First-principles data

According to optB88-vdW//r2SCAN+rVV10, the reaction [C4H9O3P]H* + Hf(NMe2)4 → [C4H9O3P]Hf(NMe2)3* + HNMe2 (Hf(NMe2)4 = tetrakis(dimethylamido)hafnium) at a full inhibitor layer of butylphosphonic acid (bound by BuPO3H2 + OH* → PC4H10O3* + H2O; 3.4 per nm²), less one molecule per cell, on a-SiO2 (4.1 OH/nm²) (1.45 nm² cell) (remark: not checked against measurements; a chelated product may be lower; one patch of a glass that a learned potential made; the slab has a lower form) has a reaction energy from the separated reactants to the adsorbed products of -3.29 eV and a reaction energy including product desorption, relative to the separated reactants of -2.28 eV.
At the optB88-vdW//rev-vdW-DF2 level, AlH(CH3)2* → AlH(CH3)* + CH3* on the Al/Sc-terminated Al3Sc(111) surface with 16.4 preadsorbed Al atoms/nm² (1.16 nm² cell) (remark: this method puts whole depositions too far uphill; the surface itself rearranges; the layer rearranges into a lower form than its reference; an adsorbed state may be short-lived) shows a reaction energy for separately adsorbed reactants and products of -0.36 eV.
According to RPBE//rev-vdW-DF2, BI* + H* → HI* + B* on Cu(111) (remark: not checked against measurements) has a reaction energy for separately adsorbed reactants and products of 2.07 eV.
At the rev-vdW-DF2 on r2SCAN+rVV10 geometries level, the reaction Si-C + H2 → Si-H + H-C of one molecule with one Si-C bond in amorphous organosilica (SiCOH) with a quarter of its siloxane linkages replaced by Si-CH2-Si (represented by Si32C16O48H32) (mean over 3 typical bonds) (remark: the same calculation in r2SCAN+rVV10 missed its lab check on reaction energies; the glass is a bond-switching model) shows an energy of reaction from the separated gas molecule and glass, negative when energetically favored of 0.55 eV.
At the optB88-vdW//rev-vdW-DF2 level, the CH2CCH2 + O → CH2CCH + OH reaction with all species adsorbed on Ir(211) (remark: not checked against measurements) shows a reaction energy for separately adsorbed reactants and products of -0.06 eV.
According to optB88-vdW//rev-vdW-DF2, the reaction Al(CH3CH(CH2)CH3)Cl* → AlCl* + CH3CH(CH2)CH3* on Al/Co-terminated CoAl(110) (remark: this method puts whole depositions too far uphill) has a reaction energy for separately adsorbed reactants and products of -0.05 eV.
At the RPBE//rev-vdW-DF2 level, Ti(NH)F* → TiNF* + H* on N/Ti-terminated TiN(100) (remark: this method puts whole depositions too far uphill) shows a reaction energy for separately adsorbed reactants and products of 0.98 eV.
At the optB88-vdW//rev-vdW-DF2 level, the reaction HCOOH* → COOH* + H* on Rh(111) precovered with 3.0 CH2CHCH2 per nm² (1.01 nm² cell) (remark: not checked against measurements) shows a reaction energy for separately adsorbed reactants and products of -0.70 eV.
According to rev-vdW-DF2//r2SCAN+rVV10, the reaction Br* + H* → HBr(g) (recombinative desorption) at the two atoms of one dimer (Ge-Br and Ge-H) on H-terminated Si(001)-(2×1) except at the reaction site (2.36 nm² cell) (remark: not checked against measurements) has a reaction energy to the separated products of 2.07 eV, a surface reaction energy excluding product desorption of 1.68 eV and an energy of desorption of the gaseous product of 0.39 eV.
According to RPBE//rev-vdW-DF2, the reaction C2H2* → CHC* + H* on Si/Ti-terminated Ti5Si3(0001) (remark: not checked against measurements; its magnetic state may differ from rev-vdW-DF2's; the program warned about an electronic state) has a reaction energy for separately adsorbed reactants and products of -0.54 eV.
According to optB88-vdW//r2SCAN+rVV10, the reaction Hf(NMe2)4 → C8H23HfN4* + H* (by C-H scission, on the surface's metal atoms; Hf(NMe2)4 = tetrakis(dimethylamido)hafnium) on Mo(110), with half a layer of O in threefold hollows (2×1) (1.12 nm² cell) (remark: not checked against measurements; other bonds change too) has a reaction energy with the products still adsorbed and the surface annealed, referenced to the separated reactants of -2.73 eV.
At the r2SCAN+rVV10//rev-vdW-DF2 level, the CHICO + O → CICO + OH reaction with all species adsorbed on Ru(0001) (remark: not checked against measurements) shows a reaction energy for separately adsorbed reactants and products of 4.45 eV.
According to RPBE//rev-vdW-DF2, the splitting of adsorbed SiI3CH3 into adsorbed SiI2CH3 and one iodine adatom on the silicon-terminated (10-11) plane of hexagonal MoSi2 (remark: not checked against measurements; the surface itself rearranges) has a reaction energy for separately adsorbed reactants and products of -0.58 eV.
At the RPBE//rev-vdW-DF2 level, the reaction SiCl2F* → SiCl2* + F* on Si-terminated PtSi(011) (axes b < a < c) (remark: not checked against measurements) shows a reaction energy for separately adsorbed reactants and products of -0.08 eV.
According to ωB97M-V//r2SCAN+rVV10, the reaction N-H* + Mo(MeCp)(CO)2(NO) → N-Mo(CO)2(NO)* + MeCpH (Mo(MeCp)(CO)2(NO) = dicarbonyl(methylcyclopentadienyl)(nitrosyl)molybdenum) at a full inhibitor layer of acetylacetone (enol) (bound by Hacac + NH2* → C5H7O2* + NH3; 3.4 per nm²), less one molecule per cell, on a-Si3N4 with 4.3 NH2/nm² and 4.3 NH/nm² (1.16 nm² cell) (remark: not checked against measurements; its edge-sharing tetrahedra may be unusually reactive; one patch of a glass that a learned potential made; the slab has a lower form) has a reaction energy from the separated reactants to the adsorbed products of 1.15 eV.
At the RPBE//rev-vdW-DF2 level, AlHI2* → AlHI* + I* on Al/Ni-terminated NiAl(110) (remark: this method puts whole depositions too far uphill) shows a reaction energy for separately adsorbed reactants and products of -0.07 eV.
According to RPBE//rev-vdW-DF2, the CHCO* fragmentation step giving CH* + CO* on an Ni(111) slab (remark: not checked against measurements) has a reaction energy for separately adsorbed reactants and products of -0.91 eV.
According to rev-vdW-DF2, the reaction CCCCC* → CCCC* + C* on Si-terminated MnP-type RhSi(011) (axes b < a < c) (remark: not checked against measurements) has a reaction energy for separately adsorbed reactants and products of 0.89 eV.
According to rev-vdW-DF2 on r2SCAN+rVV10 geometries, the reaction Si-O + HF → Si-F + H-O of one molecule with one Si-O bond in organosilicate glass (SiCOH) with two methyl groups to three Si (modelled as Si27C18O45H54) (at one 1.63 Å bond picked as typical, with the attacked Si bonded to 3 O and 1 C, and the leaving O to 2 Si at an angle of 145° to the bond) (remark: the same calculation in r2SCAN+rVV10 missed its lab check on reaction energies; the glass is a bond-switching model) has an energy of reaction from the separated gas molecule and glass, negative when energetically favored of -0.30 eV.
According to r2SCAN+rVV10//rev-vdW-DF2, CHNH2* dissociation into NH2* and CH* on the Al/Rh-terminated RhAl(110) surface (remark: not checked against measurements) has a reaction energy for separately adsorbed reactants and products of -0.03 eV.
According to rev-vdW-DF2, the dissociation of adsorbed CH3NC(CH2)NCH2 into adsorbed CH3NCCH2 and CH2N on the Si-terminated NiSi2(111) surface (remark: not checked against measurements) has a reaction energy for separately adsorbed reactants and products of 0.39 eV.
According to optB88-vdW//r2SCAN+rVV10, the reaction [C4H9S]* + MoO2Cl2 → Cl* + [C4H9S]MoO2Cl at a full inhibitor layer of butanethiol (bound by BuSH + OH* → C4H9S* + H2O; 3.1 per nm²) on a-Ta2O5 (4.7 OH/nm²) (1.27 nm² cell) (remark: not checked against measurements; one patch of a glass that a learned potential made; the slab has a lower form) has a reaction energy from the separated reactants to the adsorbed products of -1.24 eV and a reaction energy including product desorption, relative to the separated reactants of 0.13 eV.
At the rev-vdW-DF2//r2SCAN+rVV10 level, the reaction [CH3O3S]* + Hf(NMe2)4 → NMe2* + [CH3O3S]Hf(NMe2)3* (Hf(NMe2)4 = tetrakis(dimethylamido)hafnium) at a full inhibitor layer of methanesulfonic acid (bound by MeSO3H + OH* → CH3SO3* + H2O; 4.2 per nm²) on a-HfO2 (6.7 OH/nm²) (1.19 nm² cell) (remark: not checked against measurements; in the adsorbed product the ligand only bridges to the surface; one patch of a glass that a learned potential made) shows a reaction energy from the separated reactants to the adsorbed products of 0.99 eV.
According to optB88-vdW//rev-vdW-DF2, the decomposition of SiIN(CH3)2* into N(CH3)2* + SiI* on the Si-terminated (021) facet of TiSi2 in the C49 structure (cell axes a < c < b) (remark: not checked against measurements) has a reaction energy for separately adsorbed reactants and products of -0.36 eV.